CaO8V3 [Cm] was studied in r2SCAN, where its volumetric mass density equals 3.44 g/cc, its E_hull (compound itself excluded from the hull) equals 119 meV per atom and its crystal binding energy relative to isolated atoms equals 5.89 eV atom⁻¹.
magnesium carbodiimide (MgCN2) [R-3m] was studied in r2SCAN, where its enthalpy of formation equals -0.75 eV atom⁻¹. When it is measured, the formation enthalpy is -252.3 kJ/mol.
Within r2SCAN+rVV10, LiGaSnSe4 [I-4] is found to have a bulk modulus B0 of 29 GPa.
the CuNaS2(110) surface [Cccm] was studied in r2SCAN, where its work function Φ equals 4.21 eV.
Within r2SCAN, L12 Fe3Ge is found to have a volumetric mass density of 8.11 g/cc, an E_hull (compound itself excluded from the hull) of -17 meV per atom, a crystal binding energy relative to isolated atoms of 4.54 eV atom⁻¹ and a DOS at the Fermi level of 0.35 per eV per atom.
Within r2SCAN, the calcite-type gallium orthoborate(01-18) surface is found to have a surface energy σ of 1.15 J/m2.
Cu13Li3 [Im-3m] was studied in r2SCAN, where its volumetric mass density equals 7.64 g/cc, its E_hull (compound itself excluded from the hull) equals 18 meV per atom, its crystal binding energy relative to isolated atoms equals 3.46 eV atom⁻¹ and its DOS at the Fermi level equals 0.31 per eV per atom.
GaMn2Sn [I4mm] was studied in r2SCAN, where its bulk modulus B0 equals 70 GPa.